According to GGA-PBE, Mg_Cu in stannite copper manganese tin sulfide (25% Mg) has a lattice parameter a of 5.586 Å, a c-axis length of 11.03 Å, an average bond length at the dopant site (4 nearest neighbors) of 2.462 Å and a per-atom volume change ΔV/V0 of 4.005 %. According to GGA-PBE, the (100) AuSn2 surface (Pbca, no. 61) (3.5 Å film) (remark: doubtful: it includes the strain energy of another functional's geometry) has a specific surface energy of 0.45 J m-2. At the GGA-PBE level, neutral V_As (next to 3 Ga and 1 In) in ordered In0.25Ga0.5Al0.25As (Pm, no. 6) (32-atom cell) (remark: doubtful) shows a net spin magnetic moment per cell of 0.164 μB and a largest on-site spin moment of 0.013 μB. According to HSE, the (010) ordered Sc0.5Al0.5N surface (Pna2_1, no. 33) (3.4 Å film) has a calculated band gap of 3.03 eV. At the r²SCAN level, the (11-20) wurtzite cadmium(II) selenide surface (4.3 Å film) shows a specific surface energy of 0.30 J m-2. At the r²SCAN level, the (001) surface of rock-salt ScN (Fm-3m) (6.7 Å film) shows an EA of 3.11 eV. At the GGA-PBEsol level, a thin film exposing the (10-10) face of zirconium mononitride (about 8 Å thick, with As for the outermost N) shows a work function Φ of 4.87 eV. According to MACE-MPA-0 (machine-learned potential), neutral V_Si (site 10 of 11) in GeSi11 (P3m1, no. 156) (36-atom cell, Si-rich) has a defect formation enthalpy ΔHf of 2.81 eV.